Nb4N3 [I4/mmm, No. 139], iron diffusion via vacancies, occupying the Nb lattice site, associated with a missing Nb atom | PBEsol on r2SCAN geometries (remark: the same calculation in r2SCAN missed its lab check) | Q at fixed vacancy concentration: 3.15 eV
oxidation of the Cd–S bond in the CdS cluster model Cd(OH)(H2O)2-SH by H2O2 in aqueous solution, with 3 extra water molecules treated explicitly, 1 mol L⁻¹ etchant, oxidation via a multistep mechanism | ωB97M-V/SMD//B3LYP-D4 (remark: this method missed its lab check; probably too high, as this functional overestimates saddles with a long O-O bond; the metal has fewer neighbors than in many solids, so may react far more easily than its film; the metal may hold too few waters; ωB97M-V's barriers on metals are below measured ones) | overall free-energy barrier ΔG‡ (25 °C, largest climb from the reactants or any earlier minimum): 123.7 kJ mol⁻¹ | log10 of the per-bond transition state theory rate in s⁻¹ at 25 °C in 1 M etchant: -8.9